Simulation summary

a-InGaZnO$_{4}$ (cooling rate 270 K/ps), O atom (neighbours Ga at 1.92 Å (which has 4 O), Zn at 1.96 Å (4 O), Zn at 2.07 Å (4 O), Zn at 2.08 Å (4 O); 2.9 Å from the defect) at an O vacancy (charge +2; the missing O was bonded to 2 In and 2 Zn; nearest metals In at 2.4 Å, Zn at 2.4 Å, In at 2.4 Å, Zn at 2.5 Å and Zn at 3.2 Å) / LAK ΔSCF on r2SCAN geometries (remark: not checked against measurements; a learned potential made the glass; without the cell's charged background, about 0.2 eV higher per unit of positive charge) / oxygen 1s core-level binding energy minus its mean value in the film without defects 0.87 eV
low-cristobalite SiO$_{2}$ (101) facet terminated by single silanols at 4.9/nm², O atom (in C2H6InO3; bonded to O and In; accepting an H bond from O) of the adsorbed product of the step O-InMe2* + O3 → O-InMe(OOOMe)* (earlier: InMe3 binds at O-H and loses Me as CH4), at a coverage of 0.61/nm² / r2SCAN ΔSCF on r2SCAN+rVV10 geometries (remark: not checked against measurements; the product may have lower forms) / O 1s core-level shift (CLS) from O bonded to O in the free O$_{3}$ molecule -3.83 eV / initial-state (IS) contribution to the O 1s core-electron binding energy (CEBE) shift from O bound to another O atom in gaseous O$_{3}$ -1.95 eV / final-state relaxation contribution to the O 1s chemical shift referenced to O bonded to O in the free O$_{3}$ molecule -1.88 eV
a-Al$_{2}$O$_{3}$ on a-InGaZnO$_{4}$, O atom (bonded to 1 H at 0.99 Å, 2 Zn at 2.03 to 2.06 Å and 1 In at 2.23 Å; bonded to the added H; 3.0 Å into the amorphous InGaZnO4 from the interface) at interstitial H (charge +1; 2.2 Å into the amorphous InGaZnO4 from the interface) in a stack / PBEsol ΔSCF on HSE06 geometries (remark: atoms' shifts narrowly missed their lab check; one small model of the interface; includes a wider rearrangement of the stack) / ΔE$_{B}$(O 1s) referenced to the average line position inside the a-InGaZnO$_{4}$ layer without the defect 1.68 eV / initial-state contribution to the O 1s core-level shift relative to the mean line position inside defect-free amorphous InGaZnO$_{4}$ 1.06 eV / core-hole relaxation contribution to the O 1s chemical shift vs. the defect-free a-InGaZnO$_{4}$ interior average 0.62 eV
bixbyite indium(III) oxide, N dopant on an O site adjacent to H in an interstitial position, charge 0, atom: O with 4 In at 2.11 to 2.28 Å, 2.8 Å from the defect / HSE06 ΔSCF on r2SCAN geometries (remark: such values missed their lab check) / binding-energy shift of the O 1s photoemission peak from its position in the defect-free material -0.21 eV
rutile TiO2 [P42/mnm], vacancy of O next to a vacancy of Ti, charge -2, atom: O with 3 Ti at 1.77 to 2.05 Å, 4.0 Å from the defect / r2SCAN ΔSCF (remark: such values missed their lab check) / binding-energy shift of the O 1s photoemission peak from its position in the defect-free material 0.58 eV / O 1s initial-state CLS vs. defect-free bulk 0.40 eV / final-state term of the O 1s CLS (referenced to the defect-free bulk) 0.18 eV
a-HfO$_{2}$ (6.7 OH/nm²), O atom (bonded to C, and to Hf of the surface) of intact adsorbed benzaldehyde, at a coverage of 0.84/nm² / PBEsol ΔSCF on r2SCAN+rVV10 geometries (remark: not checked against measurements; one small patch, and a learned potential made the glass) / core-level O 1s binding-energy shift (relative to O bonded to C in gaseous benzaldehyde) -0.40 eV
amorphous Ga$_{2}$O$_{3}$, O atom (of a hydroxyl; neighbours Ga at 1.89 Å (which has 4 O), Ga at 1.95 Å (5 O); H at 0.974 Å; 0.97 Å from the defect) at interstitial H (charge -1; as a hydroxyl; nearest metals Ga at 2.5 Å, Ga at 2.5 Å, Ga at 2.6 Å, Ga at 2.7 Å and Ga at 2.7 Å) / LAK ΔSCF on r2SCAN geometries (remark: a learned potential made the glass; metals trap two of the electrons, and in HSE06 such forms are almost never as stable as charge +1; includes a lasting rearrangement of the glass; without the cell's charged background, about 0.2 eV higher per unit of positive charge) / oxygen 1s core-level binding energy minus its mean value in the film without defects 2.06 eV
amorphous In-Ga-Zn oxide (In:Ga:Zn = 2:2:1), O atom (neighbours Ga at 1.84 Å (which has 4 O), Ga at 1.88 Å (4 O), In at 2.14 Å (6 O)), defect-free, quenched sample 8 / LAK ΔSCF on r2SCAN geometries (remark: not checked against measurements; a learned potential made the glass) / oxygen 1s core-level binding energy minus its mean value in the film without defects 0.88 eV
tetragonal germania, Ga dopant on a Ge site, charge -1, atom: O with 2 Ge at 1.85 Å and 1 Ga at 1.94 Å, 1.9 Å from the defect / r2SCAN ΔSCF (remark: such values missed their lab check) / binding-energy shift of the O 1s photoemission peak from its position in the defect-free material -0.76 eV / O 1s initial-state CLS vs. defect-free bulk -0.85 eV / final-state term of the O 1s CLS (referenced to the defect-free bulk) 0.09 eV
amorphous In-Ga-Zn-O (In:Ga:Zn = 1:1:2), O atom (neighbours Ga at 1.84 Å (which has 4 O), Zn at 2.03 Å (4 O), In at 2.22 Å (5 O), Zn at 2.25 Å (4 O); 3.79 Å from the defect) at an O vacancy holding one H (charge -1; as H on metal; the missing O was bonded to 2 In and 2 Zn; nearest metals Zn at 1.6 Å, In at 1.9 Å, Zn at 2.3 Å, In at 2.8 Å and Zn at 3.5 Å) / r2SCAN ΔSCF (remark: not checked against measurements; a learned potential made the glass; metals trap two of the electrons, and in HSE06 such forms are almost never as stable as charge +1; without the cell's charged background, about 0.2 eV higher per unit of positive charge) / oxygen 1s core-level binding energy minus its mean value in the film without defects 0.36 eV
a-SiO$_{2}$ on a-InGaZnO$_{4}$, O atom (bonded to 2 Si at 1.62 Å with an angle of 123°; 5.8 Å into the amorphous SiO2 from the interface) in a stack / PBEsol ΔSCF on HSE06 geometries (remark: atoms' shifts narrowly missed their lab check; one small model of the interface; includes this model's interface dipole) / O 1s XPS peak shift towards higher binding energy from the average position inside the amorphous InGaZnO$_{4}$ 1.43 eV / O 1s binding-energy shift in the initial-state approximation, referenced to the mean line inside the amorphous InGaZnO$_{4}$ layer -0.44 eV / final-state contribution to the O 1s core-level shift relative to the mean line inside the amorphous InGaZnO$_{4}$ 1.87 eV
model 2 of the SiO$_{2}$/Si(001) interface, O atom (bonded to 2 Si at 1.61 to 1.64 Å with an angle of 148°; 2.6 Å from the defect's centre; 0.4 Å into the amorphous SiO2 from the interface) at interstitial H (charge +1; 0.2 Å into the Si from the interface) in a stack / PBEsol ΔSCF on HSE06 geometries (remark: atoms' shifts narrowly missed their lab check; one small model of the interface; includes a wider rearrangement of the stack; atoms move off their sites) / O 1s binding energy shift with respect to the same atom without the defect 0.90 eV / O 1s initial-state shift referenced to the same atom without the defect 0.77 eV / final-state term of ΔE$_{B}$(O 1s) relative to the same atom in the defect-free model 0.13 eV
amorphous In-Ga-Zn-O (In:Ga:Zn = 4:1:1), O atom (neighbours Zn at 1.97 Å (which has 4 O), Zn at 2.08 Å (5 O), In at 2.12 Å (5 O), In at 2.21 Å (6 O)), quenched structure 4, no defects / r2SCAN ΔSCF (remark: not checked against measurements; a learned potential made the glass) / oxygen 1s core-level binding energy minus its mean value in the film without defects -0.19 eV